DFT results

| Crystal | Symmetry | Case | Theory | Remark | Result |
|---|---|---|---|---|---|
| monoclinic Pb7S4Se3 | C2/m, #12 | neutral S vacancy defect (site 2 of 2), 42-atom supercell, elemental reference states | HSE | - | defect formation energy 2.31 eV |
| tetragonal Y3Ag2Al | P4/mmm, #123 | (1 1 0) facet, film 10.1 angstroms in thickness | LDA | doubtful: it includes the strain energy of another functional's geometry | surface energy γ 1.25 J/m² |
| tetragonal ScPdNi2 | P4/mmm, #123 | Au atom occupying a Pd lattice site, on 1 of 8 sublattice sites | r²SCAN | doubtful | net spin magnetisation per cell 4.026 μ_B |
| cubic Sc2Ni6B | Fm-3m, #225 | (1 1 1) facet, film 17.3 angstroms in thickness | HSE | - | density of states N(E) averaged over approximately EF ± 0.2 eV 0.399 states/eV per atom |
| monoclinic Sr2H3B5O11 | C2, #5 | F atom occupying an O lattice site (site 6 of 6), on 1 of 22 sublattice sites | HSE | - | unit-cell parameter a 10.67 angstrom; b lattice parameter 8.058 angstrom; cell parameter along the c axis 6.474 angstrom; average nearest-neighbor distance at the 2-coordinate dopant site 1.805 angstrom; change in cell volume per atom 5.267 % |
| ScNbRuRh | F-43m | neutral Sc-on-Rh antisite, 32-atom cell, from the pure elements | PET-OMat-S (machine-learned potential) | - | defect formation energy 1.53 eV |
| trigonal LiGeBiTe3 | P3m1, #156 | - | GGA-PBEsol | - | C13 24.29 GPa; C33 55.64 GPa; C44 23.93 GPa; Poisson's ratio νH in the Hill approximation 0.249; polycrystalline longitudinal sound velocity 3.211 km s⁻¹; shear sound speed (polycrystalline) 1.857 km s⁻¹ |
| Ta4AlRh11 | I4/mmm | - | HSE | - | density of states N(E) averaged over approximately EF ± 0.4 eV 0.323 states/eV per atom |
| rhombohedral Hf3Nb3Sn2 | R-3, #148 | - | r²SCAN | - | density of states N(E) averaged over approximately EF ± 0.4 eV 0.942 states/eV per atom |
| trigonal SnGeTe3 | P-31m, #162 | - | HSE | - | density of states N(E) averaged over approximately EF ± 0.4 eV 0.280 states/eV per atom |
| tetragonal Zr4N3 | I4/mmm, #139 | - | LDA | - | calculated band gap Eg 0.00 eV |
| CaCu6O8 | Fm-3m | neutral Cu vacancy, 30-atom cell | r²SCAN | - | average nearest-neighbor outward relaxation at the defect site 0.295 angstrom; largest displacement of a host atom 0.295 angstrom |